Simulation summary

We ran DFT-LDA on a V_Cd⁰ center (site 1 of 2) in ordered Mg₀.₅Cd₀.₅S₀.₇₅Te₀.₂₅ [No. 160] (cell size N_atoms = 32) and found that its theoretical largest energy gap near the Fermi level is 1.130 eV and its theoretical E_LUMO − E_HOMO is 0.000 eV.
When the (11-20) surface of Mo2Ru3Ni [P-6m2] (6.8 Å film) is calculated with r2SCAN meta-GGA, the magnetic moment is 0.13 μB/atom.
We ran DFT (PBEsol) on Ti₃Cu₂ (110) [No. 139] (thickness t = 6.5 Å) and found that its density of states within about 0.2 eV of the Fermi energy is 1.072 states/eV per atom.
When a Ga_Si center in Hg₂SiTe₄ [No. 82] (substituted fraction x = 1/5) is calculated with MACE-MPA-0 (machine-learned potential), the energy of substitution is -0.70 eV.
We ran HISS on the (110) surface of La2AgCu [P4/mmm] (13.1 Å film) (remark: doubtful: it includes the strain energy of another functional's geometry) and found that its surface energy γ is 0.84 J/m^2.
When a two-dimensional structure of MnPdO₄ [No. 12] (1-layer) is calculated with rVV10 (remark: not the ground state), the VBM depth below vacuum is 7.86 eV.
When a Sc_Mg center in MgMo₃S₄ [No. 2] (substituted fraction x = 1/4) is calculated with DFT (PBEsol), the energy of substitution is -0.61 eV.
When Bi substituting for Sb in Ca6PdSb2 [P-62m] (1 in 6) is calculated with DFT-LDA, the density of states within about 0.4 eV of the Fermi energy is 0.593 states/eV per atom.
When a (010) surface slab of Sc₅HfZn₆ (parent-cubic {110} orientation, with a thickness of about 14 Å) is calculated with r2SCAN meta-GGA, the work function is 3.87 eV.
We ran DFT (PBEsol) on a (010) surface slab of IrCo (~8 Å slab cut parallel to {0001} of the hexagonal parent structure, with Pt occupying the outermost Co sites) and found that its theoretical Eg is 0.00 eV.
When Ba₄SrAu (010) [No. 11] (thickness t = 8.4 Å) is calculated with DFT (PBEsol), the surface energy γ is 0.37 J/m^2.
When Pd₈AuSn₆ (0001) [No. 148] (thickness t = 10.9 Å) is calculated with HSE12s, the work function is 4.54 eV.
We ran PBEsol+DMFT on BaCo₂N₂ [No. 140] and found that its long-time d-shell moment in the paramagnet (maximum over sites) is 0.108 μB and its maximum instantaneous local moment of a d shell is 1.512 μB.
When WCoNi₂ (100) [No. 139] (thickness t = 7.0 Å) is calculated with HSE03 (remark: doubtful: it includes the strain energy of another functional's geometry), the surface energy γ is 3.02 J/m^2.
When ZnNbF₆ [No. 149] is calculated with r2SCAN meta-GGA, the theoretical Eg is 0.00 eV.
When ordered GeSe₀.₇₅S₀.₂₅ [No. 8] is calculated with rev-vdW-DF2, the volume per atom is 25.4 Å^3/atom.
We ran PET-OMat-S (machine-learned potential) on the (010) facet of Cu₂SnS₃ (dicopper tin trisulfide) [No. 43] (thickness t = 5.7 Å) and found that its surface energy γ is 0.40 J/m^2.
We ran r2SCAN meta-GGA on Fe₅Al₂ (0001) [No. 166] (thickness t = 11.6 Å) and found that its density of states within about 0.2 eV of the Fermi energy is 0.589 states/eV per atom, its spin polarization P close to the Fermi level is -21.88 % and its largest single-site spin moment (m_max) is 2.780 μB.
We ran BEEF-vdW on an Ag_Cd center (site 3 of 5) in Cd₅ZnS₅Te [No. 156] (substituted fraction x = 1/20) (remark: doubtful: the moment doesn't fit the electron count, so bands are partly filled on this k-mesh) and found that its theoretical largest energy gap near the Fermi level is 0.327 eV and its theoretical E_LUMO − E_HOMO is 0.000 eV.
When Y₃C (010) [No. 71] (thickness t = 7.4 Å) is calculated with HSE06 hybrid DFT (remark: doubtful: it includes the strain energy of another functional's geometry), the surface energy γ is 0.82 J/m^2.
We ran SG4 on a Mn_Mo center (next to 6 Al and 8 Mo) in Mo₄Al₃ [No. 139] (substituted fraction x = 1/20) and found that its density of states within about 0.4 eV of the Fermi energy is 0.550 states/eV per atom.
We ran DFT (PBEsol) on Au substituting for Pd in PdAgZn2 [P4/mmm] (1 in 8) and found that its density of states within about 0.4 eV of the Fermi energy is 0.321 states/eV per atom.
We ran HSE12s on V₂Pd₂C (10-11) [No. 166] (thickness t = 7.3 Å) and found that its work function is 4.36 eV.
When a Cu_Si center in thortveitite (scandium disilicate) [No. 12] (16.7% Cu substitution) is calculated with HSE06 hybrid DFT, the theoretical largest energy gap near the Fermi level is 3.385 eV, the theoretical E_LUMO − E_HOMO is 1.589 eV, the total spin magnetic moment of the cell is 3 μB and the largest single-site spin moment (m_max) is 1.124 μB.